Simulation summary

Calculations on a (001)-oriented surface of Y4RhNi (space group C2/c) (t_film = 10.1 Å) with r2SCAN+rVV10 yield an electronic DOS in a window of about ±0.2 eV centered on the Fermi energy of 0.870 states/eV per atom.

With PET-MAD-S 1.6 (machine-learned potential), we obtain for RuPtZnAl (space group F-43m) (remark: without LO-TO splitting) a highest optical phonon frequency at Γ of 299 cm-1.

Calculations on a (110)-oriented surface of Sr2Au2Bi (space group Cmmm) (t_film = 9.0 Å) with DFT (PBEsol) yield an electronic DOS in a window of about ±0.2 eV centered on the Fermi energy of 0.364 states/eV per atom.

With DFT (PBEsol), we obtain for a (100)-oriented surface of Ba2PbF6 (space group Immm) (t_film = 8.6 Å) a surface formation energy of 0.38 J m⁻².

Calculations on ordered In0.5Ga0.5F3 (space group R-3) with PET-MAD-S 1.6 (machine-learned potential) yield a bulk modulus K of 33 GPa.

Calculations on a (11-20)-oriented surface of Cs2PbF6 (space group P-3m1) (t_film = 12.8 Å) with GAM yield an ionization potential of 7.93 eV.

With r2SCAN meta-GGA, we obtain for KTlCu2Cl4 (space group I222) an a-axis length of 7.449 Å, a cell length b of 7.454 Å, a c-axis lattice parameter of 7.630 Å, a crystallographic density Dx of 4.016 g/cm3, a mean distance to the closest neighbouring atom of 2.384 Å and a smallest interatomic separation of 2.123 Å.

Calculations on ZrTiSn (space group I4/mmm) with HSE06 hybrid DFT (remark: doubtful) yield a net magnetization of 0.39 Bohr magnetons per atom.